Simulation summary

formula & space group & system & method & Em(V_Si) along the lowest-barrier path (MLIP) [eV] \\
\hline
CrB-type YSi & Cmcm & ion: Si, by: vacancy, directions: 1 & a learned potential (on structures that it relaxed and DFT didn't) & 0.85 \\